DFT results

PdBr3 in C2/m, sheet, 2 layers by HSE06+D3(BJ) -> calculated band gap 0.00 eV
Au2Cu3In(10-10) surface in No. 189, film thickness 17.0 Å by HSE06 hybrid DFT (remark: doubtful: the cells may differ in a second way, such as a distortion that only some of them made, so their differences needn't come from the stated change) -> mean density of states in a window of roughly ±0.2 eV centred on E_F 0.238 states/eV per atom
HfNb2Si2(100) surface in No. 127, film thickness 13.6 Å by GGA-PBEsol -> electron work function 4.20 eV
Mg8LaSb6 in No. 148, point defect Pb_Sb, substituted fraction x = 1/12 by HSE06 hybrid DFT (remark: doubtful: it includes the strain energy of another functional's geometry) -> energy of substitution 0.83 eV